Calculated properties

At the HSE06 + one-dimensional multiphonon theory level, a vacancy of Zn in InGaZnO4 (P2/m) (with its cations ordered, net spin 1 μB at charge -1 and 0 μB at charge -2) (remark: one charge is never the lowest (negative U); the carrier changes its orbital on the way; such values missed their lab check badly, and real capture can be far faster) shows a direct multiphonon electron capture cross-section at 300 K, charge state -1 of 2.9e-18 cm², a direct multiphonon electron capture cross-section at 150 K, charge state -1 of 3e-19 cm², a direct multiphonon electron capture cross-section at 450 K, charge state -1 of 1e-17 cm², an electron capture coefficient Cn at 300 K by direct multiphonon capture, initial charge state -1 of 6.7e-11 cm³/s and a local Arrhenius activation energy of the electron-capture cross-section σn at about 300 K, trap charge -1 before capture of 0.09 eV.

According to HISS + one-dimensional multiphonon theory with HSE06 coupling, the H–S complex (H_{i}–S_{Si}) in Si (total magnetic moment 0 μB for q = +1 and 1 μB for q = 0) (remark: depends on the cell's size; from an extrapolated curve; near or past the s-wave limit, so it only shows fast capture; such values missed their lab check badly, and real capture can be far faster) has a direct multiphonon electron capture cross-section at 300 K, charge state +1 of 1.7e-13 cm².

At the HISS + one-dimensional multiphonon theory with HSE06 coupling level, F substituting for N (F_{N}) in GaN (gallium nitride) (total magnetic moment 1 μB for q = +1 and 0 μB for q = 0) (remark: one charge is never the lowest (negative U); near or past the s-wave limit, so it only shows fast capture; such values missed their lab check badly, and real capture can be far faster) shows a direct multiphonon electron capture cross-section at 300 K, charge state +1 of 5.8e-12 cm².

According to r²SCAN + one-dimensional multiphonon theory with HSE06 coupling, Ga on Si's site next to a vacancy of C in 4H-SiC (P63mc) (on the hexagonal site of Si and the quasi-cubic site of C, net spin 1 μB at charge 0 and 0 μB at charge -1, in a metastable form at charge 0) (remark: a lower electronic state was found; such values missed their lab check badly, and real capture can be far faster) has a direct multiphonon electron capture cross-section at 300 K, charge state 0 of 3.7e-16 cm².

At the HISS + one-dimensional multiphonon theory with HSE06 coupling level, Si substituting for Zr (Si_{Zr}) in baddeleyite (ZrO2) (net spin moment: 1 μB for charge +1, 0 μB for charge 0, metastable defect configuration for charge +1) (remark: the host also self-traps holes; near or past the s-wave limit, so it only shows fast capture; such values missed their lab check badly, and real capture can be far faster) shows a direct non-radiative multiphonon capture cross-section for holes at 300 K, defect initially in charge state 0 of 2.6e-14 cm².

At the HISS + one-dimensional multiphonon theory with HSE06 coupling level, Al on Hf's site next to interstitial H in monoclinic HfO2 (P21/c) (net spin 1 μB at charge -1 and 0 μB at charge -2, in a metastable form at charge -1) (remark: one charge is never the lowest (negative U); it has rearranged away from the named sites; one vibration describes it poorly; the host also self-traps holes; other routes probably dominate; near or past the s-wave limit, so it only shows fast capture; depends on where the coupling is taken; such values missed their lab check badly, and real capture can be far faster) shows a direct non-radiative multiphonon capture cross-section for holes at 300 K, defect initially in charge state -2 of 1.7e-18 cm².

At the HISS + one-dimensional multiphonon theory with HSE06 coupling level, C in an interstitial position (C_{i}) in β-Ga2O3 (net spin moment: 1 μB for charge +3, 0 μB for charge +2, metastable defect configuration for charge +3) (remark: one charge is never the lowest (negative U); one vibration describes it poorly; the host also self-traps holes; the repulsion is overstated; such values missed their lab check badly, and real capture can be far faster) shows a direct non-radiative multiphonon capture cross-section for holes at 300 K, defect initially in charge state +2 of 1.7e-24 cm².

According to r²SCAN + one-dimensional multiphonon theory with HSE06 coupling, Rh substituting for Al (Rh_{Al}) in α-Al2O3 (total magnetic moment 0 μB for q = 0 and 1 μB for q = -1) (remark: from an extrapolated curve; such values missed their lab check badly, and real capture can be far faster) has a direct multiphonon electron capture cross-section at 300 K, charge state 0 of 1.5e-16 cm².

At the HISS + one-dimensional multiphonon theory with HSE06 coupling level, P on Si's site next to interstitial H in β-Si3N4 (P63/m) (net spin 0 μB at charge +2 and 1 μB at charge +1, in a metastable form at charge +2) (remark: a lower electronic state was found; it has rearranged away from the named sites; one charge is never the lowest (negative U); the pair isn't bound at some charges; the carrier changes its orbital on the way; one vibration describes it poorly; from an extrapolated curve; near or past the s-wave limit, so it only shows fast capture; such values missed their lab check badly, and real capture can be far faster) shows a direct multiphonon electron capture cross-section at 300 K, charge state +2 of 3.6e-13 cm².

According to r²SCAN + one-dimensional multiphonon theory with HSE06 coupling, Ga substituting for Si (Ga_{Si}) in low quartz (SiO2) (net spin moment: 2 μB for charge +1, 1 μB for charge 0, metastable defect configuration for charge 0) (remark: one charge would lose its carrier to a band; such values missed their lab check badly, and real capture can be far faster) has a direct non-radiative multiphonon capture cross-section for holes at 300 K, defect initially in charge state 0 of 1.7e-19 cm².

According to r²SCAN + one-dimensional multiphonon theory with HSE06 coupling, Mn in an interstitial position (Mn_{i}) in Ge (total magnetic moment 5 μB for q = +2 and 4 μB for q = +1) (remark: the carrier changes its orbital on the way; other routes probably dominate; such values missed their lab check badly, and real capture can be far faster) has a direct non-radiative multiphonon capture cross-section for holes at 300 K, defect initially in charge state +1 of 3.2e-16 cm².

According to r²SCAN + one-dimensional multiphonon theory with HSE06 coupling, Ga substituting for P (Ga_{P}) in InP (indium phosphide) (total magnetic moment 2 μB for q = 0 and 1 μB for q = -1) (remark: the spin is unsure; from an extrapolated curve; other routes probably dominate; depends on where the coupling is taken; such values missed their lab check badly, and real capture can be far faster) has a direct multiphonon electron capture cross-section at 300 K, charge state 0 of 1e-20 cm².